Calculated properties

HSE gives the YAgSe<sub>2</sub>(10-10) surface [P-3m1] (d<sub>slab</sub> = 13.9 Å) an electron affinity of 3.9 eV.

r2SCAN+D3(BJ)-ATM predicts that the Ba<sub>4</sub>N<sub>2</sub>HBr(11-20) surface [R-3m] (d<sub>slab</sub> = 4.0 Å) has an electron affinity of 0.9 eV.

optB86b-vdW gives S on the Se site (site 2 of 4) in a sheet of WMo<sub>2</sub>Se<sub>4</sub>Te<sub>2</sub> (1-in-12 replacement) (remark: doubtful) an electron affinity of 4.3 eV.

TASK predicts that the (010) surface of HgSbTeI [Cm] (4.2 Å film) has an electron affinity of 2.9 eV.

GGA-PBEsol predicts that the MgAg<sub>2</sub>GeTe<sub>4</sub>(100) surface [I-42m] (d<sub>slab</sub> = 15.8 Å) has an electron affinity of 5.1 eV.

WC gives the double perovskite La<sub>2</sub>NiTiO<sub>6</sub>(010) surface (d<sub>slab</sub> = 5.5 Å) an electron affinity of 3.7 eV.

GGA-PBEsol predicts that a neutral S vacancy (site 9 of 9) in a sheet of HfSn4S9Se (30-atom cell) has an electron affinity of 5.2 eV.

r²SCAN predicts that the (010) surface of K2HgCl4 [C2/m] (6.2 Å film) has an electron affinity of 3.3 eV.

BLYP gives the (010) surface of Cs2Cd2SPo2 [C2/m] (11.8 Å film) an electron affinity of 2.5 eV.

GGA-PBEsol gives the (110) surface of RbTlO [C2/m] (10.6 Å film) an electron affinity of 1.5 eV.

SG4 predicts that the ScGaN<sub>2</sub>(010) surface [Cm] (d<sub>slab</sub> = 8.4 Å) has an electron affinity of 2.3 eV.

PBEsol+D3(BJ) gives the SrBeAsH(11-20) surface [P3m1] (d<sub>slab</sub> = 7.9 Å) an electron affinity of 2.9 eV.

GGA-PBEsol predicts that the (010) surface of Cs2CaClI3 [Immm] (9.1 Å film) has an electron affinity of 1.7 eV.

HISS+SOC predicts that the Cs<sub>2</sub>SiH<sub>6</sub>(110) surface [Fm-3m] (d<sub>slab</sub> = 5.9 Å) has an electron affinity of 1.5 eV.

r2SCAN+D3(BJ) predicts that an isolated sheet of TlAu<sub>3</sub>O<sub>6</sub> [C2/m] (1 monolayer) has an electron affinity of 4.8 eV.

HISS gives the InAlSe<sub>2</sub>(010) surface [Cc] (d<sub>slab</sub> = 4.3 Å) an electron affinity of 3.2 eV.